Computed values

SrNi2RuGa4 (space group R-3m) was studied in r²SCAN, where its 4d-projected local density of states at the Fermi level per eV per strontium atom equals 0.47, its 3d-projected local density of states at the Fermi level per eV per nickel atom equals 0.51, its 4d-projected local density of states at the Fermi level per eV per ruthenium atom equals 0.72, its 4s-projected local density of states at the Fermi level per eV per gallium atom equals 0.037 and its 4p-projected local density of states at the Fermi level per eV per gallium atom equals 0.30.

Within r²SCAN, NiLa$_2$CaSr (space group P4/mmm, #123) is found to have a density of states at the Fermi level of 0.97 per eV per atom.

Within r²SCAN+rVV10, C10H10CuN6O6 (space group P-1) is found to have an energy above the ground-state hull of 442 meV per atom, a cohesive energy of the solid of 4.71 eV/atom and a volumetric mass density of 1.80 g/cm³.

AuAg$_3$Ca$_3$ (space group R$\bar{3}$, #148) was studied in r²SCAN, where its 450 nm reflectance equals 66 %, its 550 nm reflectance equals 71 %, its 633 nm reflectance equals 72 % and its 650 nm reflectance equals 72 %.